{"formula": "Mg₃Y₃PdCu₂", "sg": "P6̄2m", "case": "(101̄0) surface plane, film thickness 19.2 Å", "xc": "PBEsol", "near-Fermi-level density of states (DOS, window half-width ≈ 0.2 eV) [states/eV per atom]": 0.949}
{"formula": "NbRhNi", "sg": "Amm2", "case": "(100) surface plane, film thickness 17.3 Å", "xc": "HSE06", "near-Fermi-level density of states (DOS, window half-width ≈ 0.2 eV) [states/eV per atom]": 0.404}
{"formula": "Ca2Au6Sb", "case": "(10-10) film, about 11 Å thick (on the ordered crystal's own axes), with Cu for the outermost Au", "xc": "PBEsol", "near-Fermi-level density of states (DOS, window half-width ≈ 0.2 eV) [states/eV per atom]": 0.377}
{"formula": "SrPdP", "sg": "P2₁3", "case": "(001) surface plane, film thickness 6.4 Å", "xc": "HSE06", "near-Fermi-level density of states (DOS, window half-width ≈ 0.2 eV) [states/eV per atom]": 0.338}
{"formula": "Sc₃Zn₂In", "sg": "P4/mmm", "xc": "TM", "near-Fermi-level density of states (DOS, window half-width ≈ 0.2 eV) [states/eV per atom]": 0.742}
{"formula": "Mg₆Pd₂Cu", "sg": "P3̄m1", "case": "(112̄0) surface plane, film thickness 6.9 Å", "xc": "optB88-vdW", "near-Fermi-level density of states (DOS, window half-width ≈ 0.2 eV) [states/eV per atom]": 0.491}
{"formula": "La3Bi2Te", "sg": "Immm", "case": "(010) surface, 9.8 Å film", "xc": "r²SCAN+D3(BJ)-ATM+SOC", "remark": "doubtful", "near-Fermi-level density of states (DOS, window half-width ≈ 0.2 eV) [states/eV per atom]": 0.361}
{"formula": "Nb₄AlC₂As", "sg": "P6̄m2", "xc": "r²SCAN+D3(BJ)", "near-Fermi-level density of states (DOS, window half-width ≈ 0.2 eV) [states/eV per atom]": 0.353}
{"formula": "YScAu₂Ga₂", "case": "slab cut parallel to the (112̄0) plane, film thickness ~9 Å", "xc": "HSE06", "near-Fermi-level density of states (DOS, window half-width ≈ 0.2 eV) [states/eV per atom]": 0.369}
{"formula": "Ag₈Cu", "sg": "P3̄1m", "case": "(0001) surface plane, film thickness 13.9 Å", "xc": "HSE06", "near-Fermi-level density of states (DOS, window half-width ≈ 0.2 eV) [states/eV per atom]": 0.280}
{"formula": "Co3Zn", "sg": "R-3m", "xc": "HISS", "near-Fermi-level density of states (DOS, window half-width ≈ 0.2 eV) [states/eV per atom]": 0.206, "spin polarization near E_F [%]": -0.42, "largest local spin magnetic moment μ_spin [Bohr magnetons]": 2.239}
{"formula": "Ta₂AuAl", "sg": "P4/mmm", "xc": "r²SCAN+rVV10", "near-Fermi-level density of states (DOS, window half-width ≈ 0.2 eV) [states/eV per atom]": 0.504, "average band velocity magnitude at E_F [10⁵ m/s]": 4.236}
{"formula": "Ta₂NiGe", "sg": "P2₁/m", "xc": "PBEsol", "near-Fermi-level density of states (DOS, window half-width ≈ 0.2 eV) [states/eV per atom]": 0.746, "shear modulus (VRH average) [GPa]": 92.30, "Young's modulus E in the Hill approximation [GPa]": 242.9, "Voigt-Reuss-Hill Poisson ratio ν_VRH": 0.316, "longitudinal sound speed in the polycrystalline material [km s⁻¹]": 5.027, "transverse sound velocity v_t of the polycrystalline aggregate [km s⁻¹]": 2.608}
{"formula": "Mg₄La₂PtAg", "sg": "Amm2", "case": "(010) surface plane, film thickness 11.0 Å", "xc": "PBEsol", "near-Fermi-level density of states (DOS, window half-width ≈ 0.2 eV) [states/eV per atom]": 0.735}
{"formula": "TiTaSn", "sg": "I4/mmm", "case": "(001) surface plane, film thickness 21.9 Å", "xc": "TASK", "near-Fermi-level density of states (DOS, window half-width ≈ 0.2 eV) [states/eV per atom]": 0.467}
{"formula": "NiCu5", "sg": "C2/m", "case": "(100) surface, 15.0 Å film", "xc": "r2SCAN", "near-Fermi-level density of states (DOS, window half-width ≈ 0.2 eV) [states/eV per atom]": 0.435}